{"compound": "[MnF3(OH)]²⁻ in aqueous solution", "system": "tetrahedral, sextet", "method": "B3LYP-D4/C-PCM with no outer waters", "bond distance between Mn and F [Å]": 2.022, "Mn–OH bond length [Å]": 2.037}
{"compound": "[MnF(H2O)5]⁺ in aqueous solution", "system": "octahedral, spin multiplicity 6", "method": "B3LYP-D4/C-PCM with no outer waters", "bond distance between Mn and F [Å]": 1.987, "r_min(Mn–O_water) [Å]": 2.253, "longest Mn–O(aqua) distance [Å]": 2.258}